DFT results

glassy Ga2O3, Ga atom (neighbours O at 1.84, 1.84 and 1.94 Å; H at 1.54 Å; nearest metal Ga at 2.92 Å; 1.54 Å from the defect) at an O vacancy with one H 3.0 Å away (charge -1; as H on metal; the missing O was bonded to 3 Ga; the metals nearest to the vacant site are Ga at 1.5 Å, Ga at 1.8 Å, Ga at 2.3 Å, Ga at 3.2 Å and Ga at 3.5 Å); LAK ΔSCF on r²SCAN geometries (remark: not checked against measurements; a learned potential made the glass; metals trap two of the electrons; without the cell's charged background, about 0.2 eV higher per unit of positive charge); E_B(Ga 2p) − ⟨E_B(Ga 2p, defect-free film)⟩ -0.85 eV
In-Ga-Zn oxide (amorphous, 1:3:6 metal atomic ratio), Ga atom (with a share of the trapped electrons; neighbours O at 1.89, 1.93 and 1.94 Å; nearest metal Zn at 2.36 Å; 2.61 Å from the defect) at interstitial H (charge -1; as a hydroxyl; nearest metals Zn at 2.4 Å, Ga at 2.4 Å, Ga at 2.6 Å, Ga at 2.8 Å and Zn at 3.1 Å); LAK ΔSCF on r²SCAN geometries (remark: not checked against measurements; a learned potential made the glass; metals trap two of the electrons, and in HSE06 such forms are almost never as stable as charge +1; without the cell's charged background, about 0.2 eV higher per unit of positive charge); E_B(Ga 2p) − ⟨E_B(Ga 2p, defect-free film)⟩ -0.60 eV
non-crystalline In-Ga oxide of metal composition In:Ga = 1:5, Ga atom (with a share of the trapped electrons; neighbours O at 1.90, 1.90 and 1.91 Å; nearest metal In at 2.65 Å; 1.7 Å from the defect) at an O vacancy holding one H (charge -1; as H on metal; the missing O was bonded to 1 In and 2 Ga; nearest metals Ga at 1.7 Å, In at 1.8 Å, Ga at 2.2 Å, Ga at 3.2 Å and Ga at 3.3 Å); LAK ΔSCF on r²SCAN geometries (remark: not checked against measurements; a learned potential made the glass; metals trap two of the electrons, and in HSE06 such forms are almost never as stable as charge +1; without the cell's charged background, about 0.2 eV higher per unit of positive charge); E_B(Ga 2p) − ⟨E_B(Ga 2p, defect-free film)⟩ -0.74 eV
amorphous In-Ga oxide (In:Ga = 1:2), Ga atom (with a share of the trapped electrons; neighbours O at 1.84, 1.84 and 1.99 Å; nearest metal In at 2.54 Å; 4.52 Å from the defect) at interstitial H (charge -1; as a hydroxyl; nearest metals Ga at 2.5 Å, In at 2.7 Å, Ga at 3.1 Å, In at 3.2 Å and Ga at 3.2 Å); LAK ΔSCF on r²SCAN geometries (remark: not checked against measurements; a learned potential made the glass; the structure isn't a minimum in HSE06; metals trap two of the electrons, and in HSE06 such forms are almost never as stable as charge +1; includes a lasting rearrangement of the glass; without the cell's charged background, about 0.2 eV higher per unit of positive charge); E_B(Ga 2p) − ⟨E_B(Ga 2p, defect-free film)⟩ -0.53 eV
In-Ga-Zn oxide (amorphous, 1:4:1 metal atomic ratio), Ga atom (neighbours O at 1.89, 1.93, 1.95, 2.01 and 2.28 Å; H at 1.77 Å; nearest metal Ga at 2.97 Å; 1.77 Å from the defect) at interstitial H (charge -1; as H on metal; nearest metals Ga at 1.8 Å, In at 1.9 Å, Ga at 2.2 Å, Ga at 3.2 Å and Ga at 3.3 Å); HSE06 ΔSCF on r²SCAN geometries (remark: not checked against measurements; a learned potential made the glass; usually not the lowest form at this charge; includes a lasting rearrangement of the glass; without the cell's charged background, about 0.2 eV higher per unit of positive charge); E_B(Ga 2p) − ⟨E_B(Ga 2p, defect-free film)⟩ -0.34 eV
non-crystalline Ga-Zn oxide of metal composition Ga:Zn = 2:1, Ga atom (with a share of the trapped electrons; neighbours O at 1.83, 1.86 and 1.91 Å; nearest metal Ga at 2.63 Å; 1.59 Å from the defect) at an O vacancy (charge 0; the missing O was bonded to 3 Ga; nearest metals Ga at 1.4 Å, Ga at 1.6 Å, Ga at 2.0 Å, Zn at 3.4 Å and Ga at 3.5 Å); r²SCAN ΔSCF (remark: not checked against measurements; a learned potential made the glass); E_B(Ga 2p) − ⟨E_B(Ga 2p, defect-free film)⟩ -0.53 eV
amorphous Ga-Zn oxide (Ga:Zn = 1:1), Ga atom (with a share of the trapped electrons; neighbours O at 1.85, 1.87 and 2.02 Å; nearest metal Ga at 2.55 Å; 1.7 Å from the defect) at an O vacancy (charge 0; the missing O was bonded to 2 Ga and 1 Zn; nearest metals Ga at 1.5 Å, Ga at 1.7 Å, Ga at 3.5 Å, Ga at 3.6 Å and Zn at 3.6 Å); HSE06 ΔSCF on r²SCAN geometries (remark: not checked against measurements; a learned potential made the glass; includes a lasting rearrangement of the glass); E_B(Ga 2p) − ⟨E_B(Ga 2p, defect-free film)⟩ 0.12 eV
amorphous Al2O3 on amorphous InGaZnO4, Ga atom (bonded to 3 O at 1.77 to 1.86 Å and 1 N at 2.10 Å; bonded to the added N; 4.2 Å into the amorphous InGaZnO4 from the interface) at an O vacancy with added N (charge +5; 3.5 Å into the amorphous InGaZnO4 from the interface) in a stack; PBEsol ΔSCF on HSE06 geometries (remark: atoms' shifts narrowly missed their lab check; one small model of the interface; includes a wider rearrangement of the stack; an unsure alignment; atoms move off their sites; the defect has rebonded away from its first site; a final state kept from drawing electrons into an empty level); change in the same atom's Ga 2p binding energy on introducing the defect 0.94 eV; initial-state contribution to the Ga 2p core-level shift relative to the same atom without the defect 1.09 eV; final-state (screening) contribution to the Ga 2p binding energy shift relative to the same atom in the defect-free structure -0.15 eV
In-Ga-Zn oxide (amorphous, 2:3:1 metal atomic ratio), Ga atom (neighbours O at 1.83, 1.86 and 1.89 Å; H at 1.62 Å; nearest metal Ga at 2.81 Å; 1.62 Å from the defect) at an O vacancy with one H 3.4 Å away (charge -1; as H on metal; the missing O was bonded to 2 In, 1 Ga and 1 Zn; the metals nearest to the vacant site are In at 1.5 Å, In at 1.8 Å, In at 2.6 Å, In at 2.8 Å and Ga at 3.4 Å); r²SCAN ΔSCF (remark: not checked against measurements; a learned potential made the glass; metals trap two of the electrons, and in HSE06 such forms are almost never as stable as charge +1; without the cell's charged background, about 0.2 eV higher per unit of positive charge); E_B(Ga 2p) − ⟨E_B(Ga 2p, defect-free film)⟩ -0.20 eV
CuAu-I ordered In0.5Ga0.5As (#115), Ta_Ga defect, In and Ga in alternate (001) planes (the real alloy is mostly random), charge +2, atom: Ga with 4 As at 2.46 to 2.56 Å, 4.2 Å from the defect; r²SCAN ΔSCF (remark: such values missed their lab check, which had only other elements; one k-point can split like atoms by about 0.3 eV); Ga 2p XPS chemical shift relative to the defect-free host 0.46 eV; initial-state term of ΔE_B(Ga 2p) (defective minus perfect crystal) 0.48 eV; final-state term of the Ga 2p CLS (referenced to the defect-free bulk) -0.02 eV
In-Ga-Zn oxide (amorphous, 1:1:2 metal atomic ratio), Ga atom (neighbours O at 1.90, 2.00, 2.03, 2.09 and 2.17 Å; H at 1.72 Å; nearest metal In at 2.93 Å; 1.72 Å from the defect) at interstitial H (charge -1; as H on metal; nearest metals Ga at 1.7 Å, Zn at 2.2 Å, In at 2.2 Å, Zn at 2.8 Å and In at 3.1 Å); r²SCAN ΔSCF (remark: not checked against measurements; a learned potential made the glass; usually not the lowest form at this charge; without the cell's charged background, about 0.2 eV higher per unit of positive charge); E_B(Ga 2p) − ⟨E_B(Ga 2p, defect-free film)⟩ -0.09 eV
polar-oriented GaN with SiO2 overlayers, Ga atom (bonded to 3 O at 1.77 to 1.95 Å and 1 N at 1.95 Å; 2.4 Å from the defect's centre; 1.2 Å into the amorphous SiO2 from the interface at the N face (000-1) of GaN) at interstitial H (charge +1; 3.4 Å into the amorphous SiO2 from the interface at the N face (000-1) of GaN) in a stack; HSE06 ΔSCF (remark: atoms' shifts narrowly missed their lab check; one small model of the interface); change in the same atom's Ga 2p binding energy on introducing the defect 1.41 eV
In-Ga-Zn oxide (amorphous, 3:2:1 metal atomic ratio), Ga atom (with a share of the trapped electrons; neighbours O at 1.88, 1.92, 1.93 and 2.19 Å; nearest metal In at 2.85 Å; 1.76 Å from the defect) at an O vacancy holding one H (charge -1; as H on metal; the missing O was bonded to 1 In, 1 Ga and 1 Zn; nearest metals In at 1.7 Å, Ga at 1.8 Å, Ga at 2.7 Å, Ga at 3.1 Å and In at 3.7 Å); LAK ΔSCF on r²SCAN geometries (remark: not checked against measurements; a learned potential made the glass; metals trap two of the electrons, and in HSE06 such forms are almost never as stable as charge +1; includes a lasting rearrangement of the glass; without the cell's charged background, about 0.2 eV higher per unit of positive charge); E_B(Ga 2p) − ⟨E_B(Ga 2p, defect-free film)⟩ -0.53 eV
amorphous In-Ga oxide (In:Ga = 3:1), metal with a share of the trapped electrons at interstitial H (charge -1; with two electrons trapped on metals); r²SCAN ΔSCF (remark: not checked against measurements; a learned potential made the glass; without the cell's charged background, about 0.2 eV higher per unit of positive charge; some sites may ionize in a larger cell; some sites aren't minima in HSE06; some sites include a lasting rearrangement of the glass; most sites are probably less stable than at charge +1); mean Ga 2p core-level binding-energy shift over 8 Ga sites (relative to the Ga mean in the defect-free film) -0.43 eV; lowest Ga 2p binding energy shift among 8 Ga sites with respect to the Ga average in the defect-free film -0.79 eV; highest gallium 2p binding-energy shift among the 8 sites occupied by gallium, with that element's mean in the defect-free film taken as zero -0.13 eV
non-crystalline Ga-Zn oxide of metal composition Ga:Zn = 1:2, Ga atom (with a share of the trapped electrons; neighbours O at 1.89, 1.89 and 2.06 Å; nearest metal Zn at 2.52 Å; 1.95 Å from the defect) at an O vacancy (charge 0; the missing O was bonded to 2 Ga and 1 Zn; nearest metals Zn at 1.5 Å, Ga at 1.9 Å, Ga at 2.4 Å, Zn at 3.2 Å and Zn at 3.4 Å); r²SCAN ΔSCF (remark: not checked against measurements; a learned potential made the glass); E_B(Ga 2p) − ⟨E_B(Ga 2p, defect-free film)⟩ -0.51 eV
In-Ga-Zn oxide (amorphous, 2:1:2 metal atomic ratio), Ga atom (with a share of the trapped electrons; neighbours O at 1.92, 1.93 and 1.94 Å; nearest metal Zn at 2.45 Å; 1.74 Å from the defect) at an O vacancy (charge 0; the missing O was bonded to 1 In, 1 Ga and 1 Zn; nearest metals Ga at 1.7 Å, Zn at 1.8 Å, Zn at 2.6 Å, In at 2.9 Å and Ga at 3.7 Å); r²SCAN ΔSCF (remark: not checked against measurements; a learned potential made the glass); E_B(Ga 2p) − ⟨E_B(Ga 2p, defect-free film)⟩ -0.57 eV